[r²SCAN with HSE06 band edges] HfGe/AlGaAs2(110) (remark: this method failed its lab check): Schottky barrier to the conduction band = 0.82 eV, Schottky barrier to the valence band = 0.92 eV
[r²SCAN] crystalline MoC on top of amorphous HfSiO4, with 2 O/nm² at the interface (remark: a learned potential made the glass; this method failed its lab check): WF_eff = 4.484 eV
[r²SCAN+rVV10] tetragonal YSi2(001)/tetragonal FeNi(001) interface: work of separation (WoS) = 3.97 J m-2, shortest interatomic distance across the interface = 2.15 Å, contact potential = 0.00 eV
[r²SCAN+rVV10] tetragonal TaTe4(100)/orthorhombic PtO2(100) interface (remark: this method failed a lab check: work of separation): work of separation (WoS) = 1.09 J m-2
[a dielectric-dependent hybrid+SOC] β-(In0.125Ga0.875)2O3/β-AlIn0.5Ga0.5O3 heterojunction, (−201) orientation, at the in-plane lattice constant of β-(In0.125Ga0.875)2O3: conduction band offset ΔEc (positive if lower in β-(In0.125Ga0.875)2O3) = 0.375 eV, calculated band gap of β-(In0.125Ga0.875)2O3 = 4.757 eV, calculated band gap of β-AlIn0.5Ga0.5O3 = 5.123 eV
[r²SCAN+rVV10 with HSE06 band edges] Fd-3m PrMg2(110) on Cmc21 K2Se3(100) (remark: this method failed a lab check: a barrier's change between two metals on one substrate; 4f levels left out): Schottky barrier to the conduction band = 0.99 eV, Schottky barrier to the valence band = 0.50 eV
[HSE06+SOC] In0.0625Ga0.9375As/Al0.9375Ga0.0625As on GaAs(110): conduction band offset ΔEc (positive if lower in In0.0625Ga0.9375As) = 0.185 eV, valence band offset ΔEv (positive if lower in Al0.9375Ga0.0625As) = 0.576 eV, calculated band gap of In0.0625Ga0.9375As = 1.203 eV, calculated band gap of Al0.9375Ga0.0625As = 1.964 eV
[r²SCAN+rVV10] monoclinic MoO2(10-1)/trigonal Te(10-10) interface (remark: this method failed a lab check: work of separation): work of separation (WoS) = 0.24 J m-2
[r²SCAN+rVV10] Au(111) deposited on Pt-terminated PtCoO2(0001) (delafossite type): interfacial cleavage energy = 3.76 J m-2, θc = 0 deg, equilibrium interface separation deq = 2.44 Å
[r²SCAN] ZrAl3/ZnO(000-1): interfacial energy σ = -3.14 J m-2
[r²SCAN+rVV10 with HSE06 band edges] tetragonal SrHCl(001) grown on defect chalcopyrite ZnIn2Se4(100): valence band offset ΔEv (positive if lower in ZnIn2Se4) = 0.00 eV, conduction band offset ΔEc (positive if lower in ZnIn2Se4) = 3.22 eV
[r²SCAN+rVV10] CoAl(110) on AlN(10−10) (wurtzite structure) (remark: this method failed its lab check): interfacial cleavage energy = 2.18 J m-2, W_adh (upper limit 2 × metal surface energy) = 2.18 J m-2, θc = 101 deg
[r²SCAN+rVV10] Au(111) deposited on HfO2(001) (baddeleyite structure) (remark: this method failed a lab check: a work of adhesion's change between two substrates): interfacial cleavage energy = 0.83 J m-2, W_adh (upper limit 2 × metal surface energy) = 0.83 J m-2, θc = 109 deg
[r²SCAN+rVV10] monoclinic La2Si2O7(001)/face-centered cubic Al(100) interface (remark: an idealized interface; this method failed its lab check): inverse interface capacitance (electronic response only) = 2.0 m²/F, EOT adder in the frozen-ion approximation = 0.7 Å
[r²SCAN+rVV10] Co(0001) deposited on SrO-terminated SrTiO3(001) (cubic perovskite type): equilibrium interface separation deq = 2.46 Å
[r²SCAN with HSE06 band edges] Zr3Ir/SiGe(001) (remark: this method failed its lab check): Schottky barrier to the conduction band = 0.45 eV, Schottky barrier to the valence band = 0.59 eV
[r²SCAN+rVV10] Ca(111) deposited on Ga2O3(100) (β-gallia structure): equilibrium interface separation deq = 1.07 Å
[r²SCAN+rVV10 with dielectric-dependent hybrid r²SCAN band edges] cubic GaAs(110) grown on cubic CdS(110): valence band offset ΔEv (positive if lower in CdS) = 1.61 eV
[r²SCAN+rVV10 with HSE06 band edges] hexagonal AlN(11-20) with a face-centered cubic Pt(111) overlayer (remark: this method failed a lab check: a barrier's change between two metals on one substrate): Schottky barrier to the conduction band = 3.42 eV, Schottky barrier to the valence band = 2.23 eV [expt.: Pt on AlN: Schottky barrier for electrons = 0.9 eV (film, 293 K, apparent barrier, ideality factor 5.5, Si-doped n-type, 2 nm GaN cap, forward I-V)]
[r²SCAN+rVV10] pyrochlore-type La2Zr2O7(110)/orthorhombic perovskite NdScO3(100) interface: work of separation (WoS) = 1.15 J m-2, shortest interatomic distance across the interface = 2.15 Å, interfacial dipole energy = -0.21 eV
[r²SCAN] crystalline Pt on amorphous Al2O3 with 7 O/nm² between them (remark: a learned potential made the glass; this method failed its lab check): WF_eff = 6.885 eV
[HSE06] B_Si substitutional impurity at the Er3Si5(0001)∥Si(111) interface, 1.3×10¹⁴ per cm² (remark: another sort of site lies lower; the reference site may not be converged; an idealized interface; the same calculation in r2SCAN failed its lab check): interfacial segregation energy (Si bulk reference) = -0.64 eV, bulk-to-interface segregation energy ΔE_seg (Er3Si5 bulk reference) = -0.02 eV, E(impurity in Er3Si5) − E(impurity in Si) = -0.61 eV
[r²SCAN+rVV10 with HSE06 band edges] hexagonal BN(0001) grown on rhombohedral CaPdF6(12-32): valence band offset ΔEv (positive if lower in CaPdF6) = 2.75 eV, conduction band offset ΔEc (positive if lower in CaPdF6) = 3.83 eV
[r²SCAN+rVV10] cubic RhSi(110)/tetragonal AlInP2(112) [zincblende (110)] interface: shortest interatomic distance across the interface = 2.21 Å, interfacial dipole energy = 0.45 eV